[r2SCAN+rVV10] Cs3CePu2Se6 (space group C2/m, monoclinic): energy offset ΔE to the next same-spin valence band = 0.40 eV, energy distance to the opposite-spin VBM = 1.63 eV
[r2SCAN] KCa12Si4O18(SO4)2F (space group R-3m, rhombohedral): hole effective mass m_h* in the (001) plane = 7.8 m₀